{"compound": "orthorhombic TlNaBi₂Ti₄O₁₂", "space_group": "Amm2, no. 38", "method": "mBEEF", "remark": "doubtful: it includes the strain energy of another functional's geometry", "ΔHf [eV per atom]": -2.5}
{"compound": "cubic Hf₄B₃C", "space_group": "Pm3̄m, no. 221", "method": "PBEsol", "ΔHf [eV per atom]": -0.6}
{"compound": "monoclinic LaAg₅S₄", "space_group": "C2/m, no. 12", "method": "HSE06", "remark": "doubtful: it includes the strain energy of another functional's geometry", "ΔHf [eV per atom]": -0.7}
{"compound": "tetragonal Cu₂CrSiSe₄", "space_group": "I4̄2m, no. 121", "method": "PBEsol", "ΔHf [eV per atom]": -0.2}
{"compound": "cubic LiMgPtPb", "space_group": "F4̄3m, no. 216", "method": "MACE-MPA-0 (machine-learned potential)", "ΔHf [eV per atom]": -0.5}
{"compound": "orthorhombic V₃Ga₃Al₂", "space_group": "Pmmm, no. 47", "method": "PET-OMAD-S (machine-learned potential)", "ΔHf [eV per atom]": -0.2}
{"compound": "tetragonal Sc₅RhAu₄", "space_group": "P4/mmm, no. 123", "method": "vdW-DF-C09", "remark": "doubtful: it includes the strain energy of another functional's geometry", "ΔHf [eV per atom]": -0.9}
{"compound": "tetragonal BaYbCu₂Se₂F₂", "space_group": "P4mm, no. 99", "method": "SevenNet-l3i5 (machine-learned potential)", "ΔHf [eV per atom]": -2.1}
{"compound": "trigonal CoNiV₂P₄", "space_group": "P3̄m1, no. 164", "method": "r2SCAN", "ΔHf [eV per atom]": -0.7}
{"compound": "tetragonal VRh₂", "space_group": "I4/mmm, no. 139", "method": "r2SCAN", "ΔHf [eV per atom]": -0.3}
{"compound": "trigonal YGeTaO₆", "space_group": "P3̄1m, no. 162", "method": "BLYP", "remark": "doubtful: it includes the strain energy of another functional's geometry", "ΔHf [eV per atom]": -2.7}
{"compound": "orthorhombic CaAuGe₂", "space_group": "Cmcm, no. 63", "method": "r2SCAN", "ΔHf [eV per atom]": -0.5}
{"compound": "Zn2SnSiO6", "space_group": "R3", "method": "SevenNet-l3i5 (machine-learned potential)", "ΔHf [eV per atom]": -1.8}
{"compound": "triclinic Al₂PSb", "space_group": "P1, no. 1", "method": "SevenNet-0 (machine-learned potential)", "ΔHf [eV per atom]": -0.4}
{"compound": "tetragonal LiHfRh₄Zn₂", "space_group": "P4/mmm, no. 123", "method": "LDA", "remark": "doubtful: it includes the strain energy of another functional's geometry", "ΔHf [eV per atom]": -0.5}
{"compound": "tetragonal BaCaO₂", "space_group": "P4/nmm, no. 129", "method": "PBEsol", "ΔHf [eV per atom]": -2.7}
{"compound": "tetragonal Na₂CdSiSe₄", "space_group": "I4̄2m, no. 121", "method": "MS0", "ΔHf [eV per atom]": -0.8}
{"compound": "orthorhombic Re₃Pd₅", "space_group": "Cmmm, no. 65", "method": "PBEsol", "ΔHf [eV per atom]": 0.2}
{"compound": "trigonal IrTeBr", "space_group": "P3m1, no. 156", "method": "r2SCAN", "remark": "doubtful: it includes the strain energy of another functional's geometry", "ΔHf [eV per atom]": -0.4}
{"compound": "orthorhombic MgInF₅", "space_group": "Immm, no. 71", "method": "LDA", "remark": "doubtful: it includes the strain energy of another functional's geometry", "ΔHf [eV per atom]": -3.0}
{"compound": "rhombohedral Sr₂BaAsPO₈", "space_group": "R3m, no. 160", "method": "r2SCAN", "ΔHf [eV per atom]": -2.9}
{"compound": "TaRhNiZn", "space_group": "I-4m2", "method": "PET-OMat-S (machine-learned potential)", "ΔHf [eV per atom]": -0.4}
{"compound": "orthorhombic Pb₂HgZnSe₄", "space_group": "Pmmm, no. 47", "method": "r2SCAN", "ΔHf [eV per atom]": -0.4}
{"compound": "Mg3Cd2ZnS6", "space_group": "P3m1", "method": "MACE-MPA-0+D3(BJ) (machine-learned potential)", "ΔHf [eV per atom]": -1.1}
{"compound": "Ta2MoFe", "space_group": "Fm-3m", "method": "LDA", "ΔHf [eV per atom]": -0.2}
{"compound": "rhombohedral LaCuSbS", "space_group": "R3̄m, no. 166", "method": "r2SCAN", "ΔHf [eV per atom]": -1.2}
{"compound": "orthorhombic Ba₂TiSnO₆", "space_group": "Pmm2, no. 25", "method": "r2SCAN", "ΔHf [eV per atom]": -2.9}
{"compound": "1T-Gd₂CCl₂", "method": "r²SCAN+D3(BJ)", "ΔHf [eV per atom]": -1.8}
{"compound": "tetragonal Ga₈P₂As₄BiSb", "space_group": "I4̄2m, no. 121", "method": "r2SCAN", "ΔHf [eV per atom]": -0.3}
{"compound": "orthorhombic Sc₅Ga₃N₈", "space_group": "Cmmm, no. 65", "method": "PBEsol", "ΔHf [eV per atom]": -1.3}
{"compound": "orthorhombic Zr₂N₂Te", "space_group": "Immm, no. 71", "method": "PBEsol", "ΔHf [eV per atom]": -1.5}
{"compound": "tetragonal Ag₂AlGaS₄", "space_group": "I4̄, no. 82", "method": "r2SCAN", "ΔHf [eV per atom]": -0.8}